Crystal & Case & Theory & Remark & Decadic logarithm of the forward rate coefficient in s⁻¹ at 200 °C & Decadic logarithm of the forward rate coefficient in s⁻¹ at 300 °C & Decadic logarithm of the forward rate coefficient in s⁻¹ at 400 °C & log10 of the reverse reaction rate per site in s⁻¹ at unit coverages and 300 °C \\
\hline
H loss from cyclo[C(CHCH$_3$)CCHCHCH]* to the surface, giving cyclo[C(CCH$_3$)CCHCHCH]* + H*, on Ni/Si-terminated NiSi(111) & - & harmonic transition-state theory on r2SCAN+rVV10//rev-vdW-DF2 & the same calculation in rev-vdW-DF2 missed its lab check on barriers & 2.1 & 4.2 & 5.7 & 4.5 \\
formation of Al(N(CH$_3$)$_2$)* and Me-amd* from the adsorbed Al(N(CH$_3$)$_2$)(Me-amd) complex on aluminum/iridium-terminated IrAl(110) & Me-amd: N,N'-dimethylacetamidinate & harmonic transition-state theory on RPBE//rev-vdW-DF2 & DFT didn't follow the whole path & 0.6 & 2.6 & 4.0 & 6.7 \\